DFT-r2SCAN gives orthorhombic YAsSe (010) [Pnma] (t_film = 9.6 Å) a computed band gap of 0.0 eV.
PET-MAD-S 1.6 (machine-learned potential) predicts that tetragonal IrYSi3 [I4mm] has a volume of 17 Å³ per atom.
PET-OMat-S (machine-learned potential) predicts that tetragonal InPdZr6 (100) [I4/mmm] (t_film = 6.6 Å) has a surface energy of 1.4 J/m².
DFT (LDA) gives substitutional Cd on the Ag site (CdAg) in tetragonal AgCoRu6 [P4/mmm] (on 1 of 4 sublattice sites) (remark: doubtful: it includes the strain energy of another functional's geometry) a substitution energy of -0.2 eV.
DFT-PBEsol predicts that trigonal Bi2AcLi3 [P-3m1] has an energy of formation of -0.8 eV per atom.
DFT-PBEsol predicts that substitutional Cl on the F site (ClF) (6-fold site) in tetragonal AuNaCs2F6 [I4/mmm] (on 1 of 18 sublattice sites) has a computed widest gap near the Fermi level of 2.717 eV and a computed gap between filled and empty levels of 1.216 eV.
DFT-HSE06 predicts that trigonal ordered Ga0.75Al0.25P0.25As0.75 (11-20) [P3m1] (t_film = 4.0 Å) has a computed smallest direct gap of 2.659 eV.
DFT-HSE06 gives hexagonal Au3Co2Hf3 (10-10) [P-62m] (t_film = 6.0 Å) a computed band gap of 0.0 eV.
DFT-PBEsol gives a neutral Ga monovacancy (VGa) in trigonal Ga2Au6Ca [P-31m] (27-atom cell, chemical potentials of the pure elements) a defect formation energy of 1.2 eV.
TASK predicts that a sheet of Mo2S3Te [Pmc21] (1 layer) (remark: doubtful) has an electron affinity of 4.5 eV.
DFT-HSE06 gives tetragonal In2TaTi3 (110) [P4/mmm] (t_film = 4.6 Å) a computed band gap of 0.0 eV.
DFT-PBEsol predicts that rhombohedral VTaHfC2 (11-20) [R3m] (t_film = 4.7 Å) has a work function of 3.5 eV.